DFT results

compound, space group, functional, result
Au₂BaGeSe₂Te₂, #5, r2SCAN+rVV10, Bader partial charge averaged over Ba sites 1.50 e; Bader partial charge averaged over Au sites -0.15 e; Bader partial charge averaged over Ge sites 0.71 e; Bader partial charge averaged over Te sites -0.32 e; Bader partial charge averaged over Se sites -0.64 e
PdY₃Zn₈, #160, DFT-r2SCAN, real relative permittivity (n² − k²) at 633 nm -6.2; imaginary part of the dielectric constant at a wavelength of 633 nm 19
C₁₁H₁₃NO₃S, #2, r2SCAN+rVV10, Bader partial charge averaged over C sites 0.15 e; Bader partial charge averaged over H sites 0.05 e; Bader partial charge averaged over O sites -1.31 e; Bader partial charge averaged over N sites -1.40 e; Bader partial charge averaged over S sites 3.10 e
CoSb₂Sr, #11, r2SCAN+rVV10, Sr 4d projected DOS at the Fermi level (states/eV per Sr atom) 0.27; Co 3d projected DOS at the Fermi level (states/eV per Co atom) 0.55; Sb 5s projected DOS at the Fermi level (states/eV per Sb atom) 0.007; Sb 5p projected DOS at the Fermi level (states/eV per Sb atom) 0.25
Bi₂Sb₂Y₅, #64, r2SCAN+rVV10, N(E_F) 0.52 per eV per atom
Br₅ClRb₂Th, #107, DFT-HSE06, computed minimum vertical gap between the valence and conduction bands 5.24 eV; computed E_g (with SOC) 5.10 eV; computed lowest direct energy gap with spin–orbit effects 5.10 eV
Cl₆InK₂Tl, #146, r2SCAN+rVV10, Bader partial charge averaged over K sites 0.88 e; Bader partial charge averaged over Tl sites 0.75 e; Bader partial charge averaged over In sites 1.75 e; Bader partial charge averaged over Cl sites -0.71 e
Ir2CoGa, Fm-3m, DFT-r2SCAN, avg. Bader vol. (Ir) 17.2 Å³; avg. Bader vol. (Co) 9.4 Å³; avg. Bader vol. (Ga) 9.5 Å³